Simulation summary

ScVAu4 [P4/mmm], (101) surface, 12.8 Å film / DFT (PBEsol) / surface energy σ: 1.88 J/m^2
SiTaTi [P4/mbm, #127] / r2SCAN+SOC / electronic DOS in a window of about ±0.4 eV centered on the Fermi energy: 0.576 states/eV per atom
Cu3O8V2 [P21/c, #14], bismuth-for-copper substitution (Bi_Cu) (site 1 of 2), substituted fraction x = 1/6 / hybrid DFT (HSE06) (remark: not the ground state) / computed HOMO-LUMO energy gap ΔEHL: 0.000 eV / net spin magnetisation per cell: 4 μB / highest spin magnetic moment among all atomic sites: 0.661 μB
Sc3Y4 [I4/mmm, #139], (1 0 1) facet, 13.6 Å thick film / PET-OMAD-S (machine-learned potential) / surface energy σ: 1.04 J/m^2
CGa2Ti6 [Fm-3m, #225], (1 1 1) facet, 9.4 Å thick film / DFT (r2SCAN) (remark: doubtful: it includes the strain energy of another functional's geometry) / surface energy σ: 1.83 J/m^2
Ba3CaSr2 [Cmmm, #65], (1 0 0) facet, 13.3 Å thick film / DFT (r2SCAN) / E_vac − EF: 2.41 eV
Ge3Y5 [P63/mcm, #193], calcium-for-yttrium substitution (Ca_Y) (8-fold site), substituted fraction x = 1/20 / optB88-vdW / electronic DOS in a window of about ±0.4 eV centered on the Fermi energy: 0.592 states/eV per atom
ordered ScSe0.8S0.2 [I4/m, #87] / r2SCAN+SOC / formation energy from the elements: -1.89 eV/atom
TaH2 [Fm-3m], (111) surface, 10.4 Å film / r2SCAN+SOC / surface energy σ: 1.07 J/m^2
Ag3BaY2 [P4/mmm, #123], (1 1 0) facet, 7.9 Å thick film / EV93 / electronic DOS in a window of about ±0.2 eV centered on the Fermi energy: 1.131 states/eV per atom
P2RuSc6 [P31m, #157] / BEEF-vdW / electronic DOS in a window of about ±0.4 eV centered on the Fermi energy: 1.062 states/eV per atom
AsGaIn4PSb3 [Pm, #6] / PET-MAD-S 1.6 (machine-learned potential) / atomic volume: 30.5 Å3/atom
AlCaCu [Pnma, #62], (1 0 0) facet, 14.0 Å thick film / PET-OMat-S (machine-learned potential) / surface energy σ: 0.96 J/m^2
Co3Mo4NiRh8 [Cm, #8] / hybrid DFT (HSE06) (remark: doubtful: it includes the strain energy of another functional's geometry) / mixing enthalpy with respect to Amm2 MoRh2Co and Amm2 MoRh2Ni: -13.16 meV per atom
Al4AuGe2Sr [R-3m, #166] / DFT (r2SCAN) / electronic DOS in a window of about ±0.4 eV centered on the Fermi energy: 0.180 states/eV per atom
Fe2Pd2Ni3Pt3 [P1] / DFT (r2SCAN) / average bond length from Pt to its 12 closest atoms: 2.673 angstrom
AgAu5Pd2 [Pbam, #55], neutral gold vacancy defect (Vac_Au) (site 2 of 3), 32-atom cell, chemical potentials of the pure elements / MACE-MPA-0 (machine-learned potential) / E_form: 0.97 eV
Au4BaIn6 [P-6m2, #187], neutral gold vacancy defect (Vac_Au) (8-fold site), supercell size: 33 atoms / hybrid DFT (HSE06) / electronic DOS in a window of about ±0.4 eV centered on the Fermi energy: 0.332 states/eV per atom
Ba2LaO6Ru [P-1, #2], iridium-for-ruthenium substitution (Ir_Ru), substituted fraction x = 1/4 / DFT (r2SCAN) (remark: not the ground state) / net spin magnetisation per cell: 11 μB / highest spin magnetic moment among all atomic sites: 1.813 μB
Mg3Zn4O7 [Imm2], neutral Zn vacancy (site 2 of 2), 28-atom cell / RS-DDH (remark: doubtful: the k-mesh, or the interpolation on it, may be too coarse) / computed HOMO-LUMO energy gap ΔEHL: 1.046 eV
Pt2SnY2 [P4/mbm, #127] / DFT (LDA) / electronic DOS in a window of about ±0.2 eV centered on the Fermi energy: 0.508 states/eV per atom
Al2In6P7Sb [R3m, #160], tin-for-indium substitution (Sn_In) (site 2 of 6), substituted fraction x = 1/18 / r2SCAN+rVV10 (remark: doubtful: it includes the strain energy of another functional's geometry) / ΔE_sub: 1.57 eV
Ti3Sb [I4/mcm] / DFT (r2SCAN) / a-axis length: 10.54 angstrom / unit-cell edge length c: 5.242 angstrom / density ρ: 6.058 g/cm^3 / average nearest-neighbour interatomic distance: 2.716 angstrom / minimum atomic pair distance r_min: 2.621 angstrom; vs experimental value: a = 10.465, c = 5.264 Å (D8_m)
NbSi3Ta3 [Cmcm, #63] / DFT (PBEsol) / atomic volume: 15.7 Å3/atom